DFT results

Q: What does r2SCAN give for Fe₆MnGe₆ in Immm, orthorhombic?
A: The EFG Vzz (Mn) is -0.35 ×10²¹ V/m², the Mn quadrupolar asymmetry parameter ηQ is 0.95, the Mn quadrupolar coupling magnitude is 2.79 MHz and the max. NQR freq. (Mn) is 0.743 MHz.

Q: What does r2SCAN give for Ca2ScPt3Ge4 in P-4m2?
A: The EFG Vzz (Ca) is 1.35 ×10²¹ V/m², the Ca quadrupolar asymmetry parameter ηQ is 0.37, the Ca quadrupolar coupling magnitude is 1.33 MHz, the max. NQR freq. (Ca) is 0.281 MHz, the EFG Vzz (Sc) is 0.91 ×10²¹ V/m² and the Sc quadrupolar asymmetry parameter ηQ is 0.00.